DFT results

Q: What does r2SCAN+rVV10 give for monoclinic (P21/c) ZrO2 with La on 3.12% of the cation sites and Ta on 3.12% of the cation sites (stress-free, one quasi-random Zr30LaTaO64 cell)?
A: The effective coordination number of O is 3.4 and the mean bond length of O is 2.143 Å.